Computed values

Compound, Symmetry, System, Method, Remark, Result
AgTaWO₆, #146, electrons as charge carriers, r2SCAN + SOC, -, maximum PF/τ at 300 K 30 ×10¹⁰ W/(m K² s); maximum PF/τ at 600 K 67 ×10¹⁰ W/(m K² s); maximum PF/τ at 900 K 98 ×10¹⁰ W/(m K² s)
Sr2AlVO6, Fm-3m, -, r2SCAN, -, ε∞ 5.55; lattice contribution to the permittivity ε_latt 35.0; optical index n 2.36; optical anisotropy Δn 0.000; normal-incidence reflectance below the band gap 0.163; αel 15.7 Å³ per formula unit
zirconium(IV) molybdate, #164, hole carriers, HSE06 + SOC, -, maximum PF/τ at 300 K 24 ×10¹⁰ W/(m K² s); maximum PF/τ at 600 K 32 ×10¹⁰ W/(m K² s); maximum PF/τ at 900 K 34 ×10¹⁰ W/(m K² s)
yttrium diselenide, #14, hole carriers, r2SCAN + SOC, "The undoped crystal's own electrons and holes change the coefficient by 10 μV/K or more up to 10¹⁹ per cm³ at 600 K and up to 10¹⁹ at 900 K, and the second set's often at heavier doping and lower temperature too. Those values hang on the gap, and on giving electrons and holes the same relaxation time. r2SCAN usually makes a gap too narrow. HSE06 gives these bands a gap of 0.54 eV", "S (600 K, doping 1e+18 cm⁻³) 264 uV/K; S (600 K, doping 1e+19 cm⁻³) 358 uV/K; S (600 K, doping 1e+20 cm⁻³) 206 uV/K; S (600 K, doping 1e+21 cm⁻³) 40 uV/K"